We ran TASK on extra O atom at an interstitial site near the amorphous Al2O3/amorphous InGaZnO4 interface (5.0 Å deep in the amorphous Al2O3 measured from interface #2, number of bonds: 1 to O for charge +2 e, 3 to Al for charge -2 e) (remark: one site in one model; shallow levels aren't counted; its depth differs with its charge) and found that its stable charge state at the a-InGaZnO4 VBM is 2 e and its defect charge state with the Fermi level at the conduction band edge of amorphous InGaZnO4 is -2 e.